DFT results

compound & system & functional & remark & barrier height referenced to the adsorbed state [eV] & E$_{TS}$ relative to separated reactants [eV] & reverse reaction barrier relative to the adsorbed product state [eV] \\
\hline
amorphous InGaZnO$_{4}$ with an areal OH density of 6.9 groups/nm² & reaction O-H* + In(acac)3 → O-In(acac)2* + Hacac (first ligand exchange), 1.16 nm² cell & RPBE//r2SCAN+rVV10 & r2SCAN+rVV10 missed its lab check on barriers; crowded by its periodic images; one patch of a glass that a learned potential made & 1.01 & 2.15 & 0.04 \\